{"compound": "TiZrO4", "space_group": "I-4m2", "system": "uniaxial [001] strain of +1.5%", "method": "rigid-ion Morse (force field)", "E_strained − E_unstrained [meV/atom]": 1.658, "uniaxial stress (tension positive) [GPa]": 2.725}
{"compound": "Ni2Pd2Co3", "space_group": "R3m", "system": "+1.6% (0001) biaxial strain, out-of-plane dimension fixed", "method": "EAM (force field)", "E_strained − E_unstrained [meV/atom]": 7.110, "mean in-plane stress σ∥ (positive = tensile) [GPa]": 5.535}
{"compound": "TiHf3S8", "space_group": "P2/m", "system": "(001)-plane biaxial strain: +0.75%", "method": "PET-OMAD-S+D3(BJ) (machine-learned potential)", "E_strained − E_unstrained [meV/atom]": 1.064, "mean in-plane stress σ∥ (positive = tensile) [GPa]": 1.166}
{"compound": "Sn2Ge3Se2Te3", "space_group": "Cm", "system": "(001)-plane biaxial strain: -3%", "method": "PET-OMAD-S (machine-learned potential)", "E_strained − E_unstrained [meV/atom]": 10.16, "mean in-plane stress σ∥ (positive = tensile) [GPa]": -1.390}
{"compound": "TiSi2O6", "space_group": "C2", "system": "uniaxial [010] strain of -2%", "method": "rigid-ion Morse (force field)", "E_strained − E_unstrained [meV/atom]": 1.074, "uniaxial stress (tension positive) [GPa]": -1.211}
{"compound": "AgK2F4", "space_group": "I4/mmm", "system": "(110)-plane biaxial strain: +1.5%", "method": "PET-MAD-S 1.6 (machine-learned potential)", "E_strained − E_unstrained [meV/atom]": 1.447, "mean in-plane stress σ∥ (positive = tensile) [GPa]": 0.826}
{"compound": "TiNbSr2O6", "space_group": "P4/mmm", "system": "uniaxial ε_[001] = +1.6%, ε⊥ = 0", "method": "PET-MAD-S 1.6 (machine-learned potential)", "E_strained − E_unstrained [meV/atom]": 3.074, "uniaxial stress (tension positive) [GPa]": 4.820}
{"compound": "rock salt PbTe", "system": "(001)-plane biaxial strain: -1%", "method": "PET-OMat-S (machine-learned potential)", "E_strained − E_unstrained [meV/atom]": 2.202, "mean in-plane stress σ∥ (positive = tensile) [GPa]": -1.017}
{"compound": "GaIn3Te2Se2", "space_group": "Cm", "system": "uniaxial ε_[100] = -1.5%, ε⊥ = 0", "method": "DFT (LDA)", "E_strained − E_unstrained [meV/atom]": 0.643, "uniaxial stress (tension positive) [GPa]": -0.474}
{"compound": "Hg4SSe3", "space_group": "P3m1", "system": "+2.4% (0001) biaxial strain, out-of-plane dimension fixed", "method": "PET-OMAD-S (machine-learned potential)", "E_strained − E_unstrained [meV/atom]": 11.02, "mean in-plane stress σ∥ (positive = tensile) [GPa]": 2.484}
{"compound": "In8PAs7", "space_group": "I-42m", "system": "(110)-plane biaxial strain: -0.75%", "method": "DFT-PBEsol", "E_strained − E_unstrained [meV/atom]": 1.144, "mean in-plane stress σ∥ (positive = tensile) [GPa]": -0.805}
{"compound": "GaInPSb", "space_group": "Pm", "system": "uniaxial [100] strain of -2.25%", "method": "PET-OMAD-S (machine-learned potential)", "E_strained − E_unstrained [meV/atom]": 1.919, "uniaxial stress (tension positive) [GPa]": -1.006}
{"compound": "ScCu2InO4", "space_group": "C2/m", "system": "+1.5% uniaxial strain along [001]", "method": "DFT-PBEsol", "E_strained − E_unstrained [meV/atom]": 1.120, "uniaxial stress (tension positive) [GPa]": 2.000}
{"compound": "WGeSi", "space_group": "I4mm", "system": "under +1.12% shear between [100] and [001]", "method": "CHGNet 0.3.0 (machine-learned potential)", "E_strained − E_unstrained [meV/atom]": 0.157, "τ [GPa]": 0.411}
{"compound": "D022 Pt3V", "space_group": "I4/mmm", "system": "uniaxial [110] strain of -3%", "method": "PET-OMat-S (machine-learned potential)", "E_strained − E_unstrained [meV/atom]": 14.40, "uniaxial stress (tension positive) [GPa]": -11.15}
{"compound": "Sn3HfSe8", "space_group": "P-3m1", "system": "(0001)-plane biaxial strain: -2.4%", "method": "PBE+D3(BJ)", "E_strained − E_unstrained [meV/atom]": 10.92, "mean in-plane stress σ∥ (positive = tensile) [GPa]": -2.978}
{"compound": "GaAlO3", "space_group": "R3", "system": "+2.25% biaxial strain in the (0001) plane, other dimensions held", "method": "PET-OMat-S (machine-learned potential)", "E_strained − E_unstrained [meV/atom]": 15.19, "mean in-plane stress σ∥ (positive = tensile) [GPa]": 10.52}
{"compound": "Sn2CdO5", "space_group": "Cmcm", "system": "(001)-plane biaxial strain: -1.5%", "method": "DFT-PBE", "E_strained − E_unstrained [meV/atom]": 5.484, "mean in-plane stress σ∥ (positive = tensile) [GPa]": -3.609}
{"compound": "WHfN", "space_group": "P31m", "system": "+2.4% (11-20) biaxial strain, out-of-plane dimension fixed", "method": "SevenNet-0 (machine-learned potential)", "E_strained − E_unstrained [meV/atom]": 25.50, "mean in-plane stress σ∥ (positive = tensile) [GPa]": 11.41}
{"compound": "GaIn4PAs4", "space_group": "R3m", "system": "uniaxial ε_[0001] = +2.4%, ε⊥ = 0", "method": "PET-OMat-S (machine-learned potential)", "E_strained − E_unstrained [meV/atom]": 5.153, "uniaxial stress (tension positive) [GPa]": 2.392}
{"compound": "Sn3SeTe2", "space_group": "P-3m1", "system": "+2.4% biaxial strain in the (0001) plane", "method": "PET-OMAD-S (machine-learned potential)", "E_strained − E_unstrained [meV/atom]": 4.804, "mean in-plane stress σ∥ (positive = tensile) [GPa]": 1.130}
{"compound": "ZrPbO3", "space_group": "Amm2", "system": "uniaxial [100] strain of -0.8%", "method": "PET-OMAD-S+D3(BJ) (machine-learned potential)", "E_strained − E_unstrained [meV/atom]": 0.576, "uniaxial stress (tension positive) [GPa]": -1.641}
{"compound": "Hf4CN3", "space_group": "Cmmm", "system": "(001)-plane biaxial strain: -1%", "method": "PET-MAD-S 1.6 (machine-learned potential)", "E_strained − E_unstrained [meV/atom]": 3.453, "mean in-plane stress σ∥ (positive = tensile) [GPa]": -4.728}
{"compound": "ZnSn5O6", "space_group": "Pmm2", "system": "uniaxial [010] strain of -2%", "method": "PBE+D3(BJ)", "E_strained − E_unstrained [meV/atom]": 0.416, "uniaxial stress (tension positive) [GPa]": -0.373, "harmonic average of the effective mass of holes over crystal directions [m_0]": 0.947}